Computed values

Formula; Symmetry; Method; N_v at room temperature [cm⁻³]; Valence-band separation E_v1 − E_v2 within the VBM spin channel [eV]; Energy offset to the valence-band maximum of the other spin channel [eV]
NpO5S; C2/c, no. 15; DFT-r2SCAN; 2.5e+20; 0.02; 2.07
EuLiSiO4; P2_1/c, no. 14; DFT-r2SCAN; 1.5e+21; 0.00; 0.49
NiK6Br8; Fm-3m, no. 225; r2SCAN+U+rVV10; 6.5e+20; 0.00; 0.18
C12H14N2NiO8; P-1, no. 2; r2SCAN+rVV10; 6.9e+20; 0.00; 0.27